Computed values

gaseous Sb(NMe2)2⁺, singlet, cation of: bis(dimethylamido)antimony / ωB97X-D3(BJ) / distance from the antimony centre to a ligand nitrogen atom 1.937 Å / angle between two Sb–N bonds 104 deg